Simulation summary

Calculations on Zr on Al's site next to interstitial N in wurtzite AlN (space group P63mc) (charge +1, spin 1/2, about C1 symmetry, nucleus: N with 1 N at 1.34 Å, 2 Al at 1.87 to 1.91 Å and 1 Zr at 2.16 Å, part of the defect, 1.34 Å from the atom with the most spin) with DD-PBE0 on HSE06 geometries yield a ¹⁴N Fermi contact hyperfine constant of 5.80 MHz, a ¹⁴N anisotropic hyperfine constant b (A∥ = a + 2b) of 15.2 MHz and a ∫(ρ↑ − ρ↓) dV over the atom's Voronoi cell of 0.257 electrons.